Simulation summary

LaPtIn (space group P-62m) by r²SCAN → mean atomic volume 24.0 Å³ per atom